DFT results

With r2SCAN+rVV10, we obtain for As2CrCuS6 in #15 a barrier to sliding of 2.10 meV/Å² and a barrier to sliding, at the harder gap if there are two of 2.10 meV/Å².